DFT results

According to vdW-DF3-opt2, NaLiPbGeCl₆ [R3, rhombohedral] has a calculated band gap of 3.33 eV.